Formula, Symmetry, System, Functional, Volume per atom [Å³/atom]
Ba2FeNbO6, Amm2, -, GGA-PBE, 13.7
ordered PdSi0.5Ge0.5, P2_1, -3% uniaxial strain along [010], PET-MAD-S 1.6 (machine-learned potential), 15.4